Q: What does r2SCAN+rVV10 give for NaMg2PCl2 [R-3m]?
A: The net spin moment is 0.00 μ_B/atom.

Task: estimate the DFT (r2SCAN) result for BaRhSnF [P4/nmm].
Answer: net spin moment 0.00 μ_B/atom

Task: estimate the DFT (r2SCAN) result for ScTiSi2 [Amm2].
Answer: net spin moment 0.00 μ_B/atom

Q: What does DFT (r2SCAN) give for HfNbC2 [R-3m]?
A: The net spin moment is 0.00 μ_B/atom.

Task: estimate the r2SCAN+rVV10 result for HfGeTe3 [R-3].
Answer: net spin moment 0.00 μ_B/atom

Q: What does DFT-PBEsol give for SmCd3 [P6_3/mmc] (remark: 4f moments left out)?
A: The net spin moment is 0.00 μ_B/atom.

Q: What does rev-vdW-DF2 give for SiH2BrF [Cmc2_1]?
A: The net spin moment is 0.00 μ_B/atom.

Q: What does rev-vdW-DF2 give for Cs2KGaAs2 [Ibam]?
A: The net spin moment is 0.00 μ_B/atom.